At the DFT-LDA level, ZrSnSe2Te2 (P-3m1, #164) (+3% biaxial strain in the (0001) plane) shows a density of states N(E) averaged over approximately E_F ± 0.2 eV of 0.296 states/eV per atom. At the DFT (PBEsol) level, MgLa2CoAg (P4/mmm, #123) shows a density of states N(E) averaged over approximately E_F ± 0.2 eV of 0.651 states/eV per atom. According to DFT-LDA, MgRhCo2C (P4/mmm, #123) (remark: doubtful: the smearing may have much effect on the result) has a density of states N(E) averaged over approximately E_F ± 0.2 eV of 0.936 states/eV per atom, an electron spin polarization in an energy window around E_F of -13.83 % and a largest local magnetic moment (spin contribution) of 0.205 μ_B. According to DFT (PBEsol), Hf5ZrSn2Ge (Amm2, #38) has a density of states N(E) averaged over approximately E_F ± 0.2 eV of 0.355 states/eV per atom. At the DFT (PBEsol) level, GdMnTiSn2 (I-4m2, #119) (remark: not the ground state; doubtful) shows a density of states N(E) averaged over approximately E_F ± 0.2 eV of 0.658 states/eV per atom, an electron spin polarization in an energy window around E_F of -12.98 % and a largest local magnetic moment (spin contribution) of 6.912 μ_B. At the MS2 level, TiNi3Al5 (Imm2) shows a density of states N(E) averaged over approximately E_F ± 0.2 eV of 0.557 states/eV per atom. According to r2SCAN meta-GGA, Heusler MnCo2Si (Fm-3m) has a density of states N(E) averaged over approximately E_F ± 0.2 eV of 0.279 states/eV per atom, a mean magnitude of the group velocity on the Fermi surface of 5.684 10⁵ m/s, an electron spin polarization in an energy window around E_F of 98.98 % and a largest local magnetic moment (spin contribution) of 3.153 μ_B. When it is measured, the ordered moment is 3.6 μB (L21, for Mn). According to r2SCAN+D3(BJ), ditungsten trinitride (P63/mmc, #194) has a density of states N(E) averaged over approximately E_F ± 0.2 eV of 0.354 states/eV per atom.